[DFT-r2SCAN] Ca3MgAl (space group #221): real part of the relative permittivity at 633 nm = -5.2, imaginary dielectric function ε2(633 nm) = 7.0
[r2SCAN+rVV10] C3H2F3N (space group #19): average Bader charge of C = 1.09 e, average Bader charge of H = 0.15 e, average Bader charge of N = -1.55 e, average Bader charge of F = -0.68 e
[DFT-HSE06] NbP2S6 (space group #1): max. abs. magnetic moment per Nb atom (within atomic spheres) = 0.60 μ_B
[r2SCAN+rVV10] NpHBr6 (space group C2/m): formation enthalpy = -1.03 eV/atom
[DFT-r2SCAN] BaMg2Si2O7 (space group C2/c): shear modulus of elasticity = 42.7 GPa, E = 106 GPa, Poisson ratio (ν) = 0.24, calculated density = 3.72 g/cm^3, bulk modulus under hydrostatic loading = 67.0 GPa, universal anisotropy = 0.49
[r2SCAN+rVV10] CmPSe4 (space group #2): mean atomic basin volume of curium from Bader analysis = 20.6 Å^3, average atomic basin volume of phosphorus from Bader analysis = 14.6 Å^3, average atomic basin volume of selenium from Bader analysis = 32.5 Å^3
[r2SCAN shifted to the HSE06 gap] LiAgZrSe3 (space group P21/m): calculated energy difference ΔE (absorption onset minus band gap) = 0.26 eV, threshold energy for direct absorption of 10 per micrometer = 2.02 eV, direct optical absorption coefficient α at λ = 589 nm = 13 per μm, η_max of an ideal 0.5 μm thick solar cell (direct transitions only) = 22.8 %
[DFT-r2SCAN] Ti2RhGe2 (space group C2/m): volume-specific absorption cross-section σ_abs/V of a small sphere in H₂O (400–700 nm) = 15 μm²/μm³, volume-specific absorption cross-section σ_abs/V of a small sphere in H₂O (700–1350 nm) = 4.7 μm²/μm³
[DFT-r2SCAN] LaScMgSn2 (space group #119): volume-specific absorption cross-section σ_abs/V of a small sphere in H₂O (400–700 nm) = 16 μm²/μm³, volume-specific absorption cross-section σ_abs/V of a small sphere in H₂O (700–1350 nm) = 5.2 μm²/μm³
[DFT-r2SCAN] TlAlW2O8 (space group P-3m1): dNN(W–O) = 1.74 Å, dNN(Al–O) = 1.89 Å, dNN(Tl–O) = 3.00 Å
[DFT-r2SCAN] Ca3U2PuN6 (space group C2/m): dNN(U–N) = 2.25 Å, dNN(Pu–N) = 2.44 Å, dNN(Ca–N) = 2.51 Å
[r2SCAN+rVV10] Cs2BeS2 (space group #14): average electron effective mass = 0.45 m0